DFT results

Q: What does r²SCAN with half a core hole give for an O atom (neighbours Zn at 2.01 Å (which has 4 O), In at 2.09 Å (6 O), In at 2.13 Å (6 O), In at 2.35 Å (6 O)) in amorphous InZnO_x (In/Zn = 5/1) (defect-free, melt-quenched sample 1, broadened by 1 eV, energy scale aligned to the experimental peak of ZnO) (remark: not checked against measurements; a learned potential made the glass)?
A: The O K-edge XANES peak height (absolute cross section, peak 1 of 2) is 1.01 Mb and the peak absorption cross section at the oxygen K edge (2nd peak out of 2) is 1.10 Mb.

Task: estimate the RPBE at r²SCAN's lattice result for the nitrogen–indium complex (NO–InSn) in rutile tin(IV) oxide in P4_2/mnm (C1-symmetric defect with net charge +4).
Answer: average N–O bond length over 2 bonds to the defect N 1.277 Å

Q: What does optB88-vdW on rev-vdW-DF2 geometries give for an ordered monolayer of the alkyne C20H38 (R-C≡CH → RCC* + ½ H2, R = octadecyl) on bare Ag(111) (5.56 molecules per nm², 2 per cell) (remark: not checked against measurements)?
A: The ΔE_rxn per molecule (vs uncoated surface + gas, negative if favourable) is -2.17 eV.

Q: What does r²SCAN give for a freestanding (0001) thin film (t = 1.08 nm) of osmium (Os) in P6_3/mmc (5 atomic layers thick, top surface covered by an ordered nitrogen overlayer at 7.7 atoms nm⁻²) (remark: not checked against measurements)?
A: The adsorption energy per N atom relative to ½ N2 (negative = bound, no ZPE) is -0.76 eV.

Task: estimate the PBE0-D3(BJ)//ωB97X-D3(BJ) result for the reaction of Nb(CH3O)Cl4 with CH3OH to form Nb(CH3O)2Cl3 and HCl in the gas phase (remark: the same calculation in ωB97M-V missed its lab check on activation energies).
Answer: singlet TS enthalpy relative to isolated reactants (T = 298 K) -9.5 kJ mol⁻¹

Q: What does harmonic transition-state theory on RPBE//rev-vdW-DF2 give for the reaction Rh(acac)2* + O* → Rh(CH3C(O)CHC(CH2)O)(acac)* + OH* on Rh(100) (acac: acetylacetonate)?
A: The log10 of the forward reaction rate per site in s⁻¹ at unit coverages and 200 °C is 5.3, the log10 of the forward reaction rate per site in s⁻¹ at unit coverages and 300 °C is 6.4, the log10 of the forward reaction rate per site in s⁻¹ at unit coverages and 400 °C is 7.2 and the log10 of the reverse reaction rate per site in s⁻¹ at unit coverages and 300 °C is 2.1.

Task: estimate the r²SCAN on HSE06 geometries result for Mo on Al's site in α-Al2O3 in R-3c (charge +2, spin 1/2, about C1 symmetry, nucleus: O with 3 Al at 1.89 to 2.07 Å and 1 Mo at 2.02 Å, 2.02 Å from the atom with the most spin) (remark: in a test radical the isotropic part was over 25% off the all-electron value).
Answer: ¹⁷O Fermi contact term -7.58 MHz and anisotropic ¹⁷O hyperfine coupling constant b (A∥ = a + 2b) -6.30 MHz

Q: What does r²SCAN+rVV10 give for initially bare CoSi2(111), ending in a Si-Co-Si trilayer, after adsorbing 12.8 O per nm² (1.10 nm² cell) (remark: a rebuilt layer, which a real surface needn't reach)?
A: The back-bond scission count per cell is 32.

Q: What does rev-vdW-DF2 with spin-orbit coupling give for an AbA–BcB–CaC–BcB–AbA-stacked 5-layer MoSe2 slab (bottom-up stacking notation, uppercase anions) (remark: not checked against measurements)?
A: The average electrostatic potential at the atoms of layer 2 relative to those of layer 1 (layers numbered from the bottom) is -43.7 mV, the average electrostatic potential at the atoms of layer 3 relative to those of layer 2 (layers numbered from the bottom) is -52.0 mV, the average electrostatic potential at the atoms of layer 4 relative to those of layer 3 (layers numbered from the bottom) is 52.0 mV and the average electrostatic potential at the atoms of layer 5 relative to those of layer 4 (layers numbered from the bottom) is 43.7 mV.

Task: estimate the RPBE on r²SCAN geometries result for Mn_i diffusion in zirconium boride (ZrB2) in P6/mmm (remark: not checked against measurements; may not be converged with the cell's size).
Answer: highest saddle-point energy along the Mn diffusion path relative to bulk Mn 9.11 eV

Q: What does r²SCAN on r²SCAN+rVV10 geometries give for a surface O atom (bonded to 3 Hf, and to Ru of the adsorbate; 1.4 Å below the adsorbate-free surface's top heavy atom) beside intact adsorbed RuO4 on hydroxylated m-HfO2(-111) with 2.3 terminal OH, 2.3 bridging OH and 2.3 H2O per nm² (areal coverage of 0.76 per square nanometer) (remark: a bond of the surface opens)?
A: The O Bader charge (ground state) is -1.24 e and the q_Bader(O) with the core hole (hole charge included) is -0.80 e.

Q: What does r²SCAN+rVV10 give for the tetragonal (P42/nmc) phase of Hf0.5Zr0.5O2 doped with Ba on 3.12% of cation sites, with 1.56% of the O sites vacant for charge compensation (epitaxially strained to the (001) plane of the polar phase at -2% biaxial strain, in its own lowest-energy orientation, single Zr16Hf15BaO63 SQS) (remark: the tetragonal cell is distorted, and is tetragonal only on average)?
A: The average bond length lav of Ba is 2.610 Å.

Task: estimate the GGA-PBEsol result for a single Co adatom on Cu(100) with a quarter monolayer of N (remark: not checked against measurements; the adatom is metastable, as it's lower once it enters or rearranges the surface; the added element's arrangement is assumed).
Answer: lowest hopping diffusion barrier 0.364 eV

Q: What does HISS give for a silicon dangling bond back-bonded to three oxygen atoms near the interface of SiO2 with Si(110) (4.3 Å into the amorphous SiO2 from interface 2, total charge 0, reaction: Si-H + HF → Si-F + H2) (remark: one path at one site in one model; not checked against measurements)?
A: The transition state (TS) energy with the non-interacting neutral passivated defect and HF gas molecule as the reference is 1.59 eV, the final-state energy relative to the isolated neutral passivated site and gas-phase HF is -1.19 eV and the ΔE(∞), reactants and products each at infinite separation is -1.32 eV.

Q: What does r²SCAN-D4/SMD//B3LYP-D4 with 12 explicit outer waters give for the reaction [Mn(C2H3O2)(H2O)4]⁺ + C2H3O2⁻ ⇌ [Mn(C2H3O2)2(H2O)3] + H2O in water (ligand, in any protonation state: acetate) (remark: the same calculation in ωB97M-V/SMD missed its lab check; the method's mean absolute error on like measurements is 2.9 log units; a structure keeps a stray imaginary mode)?
A: The decadic logarithm of the complexation constant at 25 °C is 2.7.

Task: estimate the r²SCAN result for a Si dangling bond (backed by two Si and one O) near the interface of HfO2/SiO2 on Si(001) (model 2) (0.5 Å into the Si from interface 1, the upper (001) face of Si against SiO2, total charge 0, reaction: Si• + HF → Si-F + H) (remark: one path at one site in one model; the released atom ends up bonded, not free; not checked against measurements).
Answer: ETS relative to neutral DB + HF(g) 0.61 eV and energy of the final state with respect to the neutral dangling bond plus free HF -2.42 eV

Q: What does harmonic transition-state theory on RPBE//rev-vdW-DF2 give for the reaction Ru(Cp)* → Ru(cyclo[CCHCHCHCH])* + H* on Ru(0001) precovered with 3.9 O per nm² (periodic surface cell of 1.02 square nanometres) (remark: an adsorbate's ring lies on the surface, and has nearly left its metal)?
A: The log10 of the reverse reaction rate per site in s⁻¹ at unit coverages and 300 °C is 13.1.

Task: estimate the r²SCAN+rVV10 result for Zn_4 on clean Si(100)-p(2×2) with buckled dimers (unreacted with the surface) (remark: this method missed its lab check).
Answer: E_upright/heaped − E_flat 0.77 eV

Q: What does LAK with a full core hole on r²SCAN geometries give for the mean spectrum of 8 random O atoms in amorphous In-Zn oxide (In:Zn = 1:2) (defect-free, quenched sample 4, 1 eV broadening, energy scale calibrated to ZnO's measured peak) (remark: not checked against measurements; a learned potential made the glass)?
A: The O K-edge peak absorption cross section (single peak) is 0.94 Mb.

Q: What does r²SCAN on HSE06 geometries give for the boron–boron complex (BC–BC) in zinc blende carborundum (3C polytype, charge -1, spin 1/2, about C2v symmetry, nucleus: C with 4 Si at 1.87 to 1.90 Å, 3.11 Å from the atom with the most spin, mean of 4 alike) (remark: in a test radical the isotropic part was over 25% off the all-electron value)?
A: The carbon-13 contact hyperfine coupling is 2.15 MHz and the dipolar part of the ¹³C hyperfine interaction, (A∥ − A_iso)/2 is 1.15 MHz.

Q: What does r²SCAN+rVV10 give for one Ca atom on free-standing monolayer 1H-WSe2 with a vacancy of one W and three of its Se neighbours (cut from the upper face) (at the transition state for passing through)?
A: The energy cost of deforming the sheet is 1.56 eV.

Q: What does r²SCAN on r²SCAN+rVV10 geometries give for a surface O atom (bonded to H and Zn, and to Sn of the adsorbate; donating an H bond to O; 0.6 Å above the adsorbate-free surface's top heavy atom) beside the adsorbed product of the step O-H* + Sn(tBu)(NMe2)3 → O-Sn(tBu)(NMe2)2* + HNMe2 on hydroxylated wz-ZnO(0001) (5.6 μ-OH nm⁻²) (areal coverage of 0.92 per square nanometer) (remark: the slab has an unscreened polarization field; the product may have lower forms)?
A: The O Bader charge (ground state) is -1.30 e and the q_Bader(O) with the core hole (hole charge included) is -1.03 e.

Task: estimate the r²SCAN molecular dynamics result for the recoil ejection of F from the surface of initially bare Mo(100), then modified (added F: 2.5 per nm²) (kick along the outward normal to the F atom, which has 2 F-Mo bonds to the surface and is outermost, 0.79 nm² cell at 0 K) (remark: not checked against measurements; the fragment may still share charge with the slab where its flight was stopped).
Answer: estimated outward kinetic energy of the ejected F atom after a recoil of 5.9 eV 0.18 eV

Q: What does r²SCAN give for the lithium–silicon complex (Li_i–Si_As) in zinc blende gallium monoarsenide in F-43m (charge 0, atom: Ga with 1 Si at 2.42 Å, 3 As at 2.46 to 2.52 Å and 1 Li at 2.80 Å, 2.4 Å from the defect)?
A: The net Bader charge on Ga in the ground state is 0.46 e and the shift in the QTAIM atomic charge of Ga from its value in the defect-free crystal is -0.21 e.

Task: estimate the HSE result for a copper-for-carbon substitution (CuC) in silicon carbodiimide nitride (Si2CN4) in Aea2 (each chemical potential set to the energy per atom of the pure element) (remark: not checked against measurements).
Answer: defect formation energy at the valence band maximum (q = +1) 4.80 eV, defect formation energy at the valence band maximum (q = -1) 8.04 eV, defect formation energy at the valence band maximum (q = -2) 11.34 eV and defect formation energy at the valence band maximum (q = -3) 15.34 eV

Q: What does r²SCAN+rVV10 give for the etch reaction MnCl2(s) + CF3COOH(g) → MnCl(CF3COO)(g) + HCl(g) of MnCl2 bulk phase in R-3m?
A: The ΔE_rxn per atom removed (overall reaction) is 2.50 eV.

Task: estimate the rev-vdW-DF2 result for the Al(C2H5)F2 adsorbate on the Al/Ru-terminated RuAl(110) facet.
Answer: shortest interfacial Al–Ru bond, adsorbate Al to surface Ru 2.49 Å, shortest Al(adsorbate)–Al(surface) bond length 2.70 Å, shortest interfacial C–Ru bond, adsorbate C to surface Ru 2.29 Å, shortest interfacial H–Ru bond, adsorbate H to surface Ru 1.96 Å, shortest interfacial F–Al bond, adsorbate F to surface Al 2.02 Å and aluminum–carbon bond length in the adsorbate 2.31 Å

Task: estimate the PBE0-D3(BJ)//ωB97X-D3(BJ) result for the exchange reaction HfF4(g) + Ga(CH3)3(g) → Hf(CH3)F3(g) + Ga(CH3)2F(g) (remark: not checked against measurements).
Answer: ΔH_rxn at 298 K 80.7 kJ mol⁻¹

Q: What does HSE06 (partly with r²SCAN force constants) + T-matrix give for an arsenic-for-gallium substitution (AsGa) in alpha-gallia in R-3c (charge state +2) (remark: not checked against measurements; the defect's scattering is probably a little low; a charged defect's resonance can depend on the cell's size)?
A: The lowest-lying phonon scattering resonance frequency, phase-shift derived, sharp or broad is 4.1 THz.

Q: What does r²SCAN give for Na on W's site in amorphous W36Si14N50 (mean over sites) (remark: a learned potential made the glass)?
A: The electrons lost by Na according to Bader charge analysis is 0.81 e, the Na Bader volume is 7.0 Å3, the μ(Na) is 0 Bohr magnetons and the dNN of Na is 2.19 Å.

Q: What does r²SCAN+rVV10 give for the etch step (*GeH)(*Si)2Si(OH) + HF(g) + HF(g) → (*GeH)(*Si)2SiF + HF(g) + H2O(g) (HF replacing OH, with a second HF as the proton's relay) on Si0.5Ge0.5(100) with coadsorbed OH (on every dimer Si) and H (on every dimer Ge) in an alternating-side pattern along the row (initial coordination shell of Si: O at 1.66 Å, two Si at 2.35 and 2.36 Å, Ge at 2.47 Å, rupture of the 1.66 Å bond, supercell area 1.22 nm²) (remark: one random arrangement of the alloy)?
A: The new Si-F bond length in the product is 1.62 Å.

Q: What does HSE06 on r²SCAN geometries give for a Zn atom (neighbours O at 1.90, 1.93 and 1.94 Å; nearest metal In at 2.75 Å; 1.9 Å from the defect) at an O vacancy holding one H (charge 0; as H on metal; the missing O was bonded to 2 In and 2 Zn; nearest metals Zn at 1.9 Å, In at 2.0 Å, In at 2.0 Å, Zn at 2.3 Å and Zn at 3.1 Å) in amorphous In-Ga-Zn oxide (In:Ga:Zn = 5:1:6) (remark: not checked against measurements; a learned potential made the glass; it may ionize in a larger cell; the isotropic part lacks core polarization; this form is never the stable one in HSE06)?
A: The isotropic ⁶⁷Zn hyperfine coupling constant is 142 MHz, the principal ⁶⁷Zn HFCC (smallest in magnitude) is 133 MHz, the intermediate-magnitude ⁶⁷Zn A-tensor principal component is 134 MHz and the largest-magnitude principal value of the ⁶⁷Zn hyperfine tensor is 160 MHz.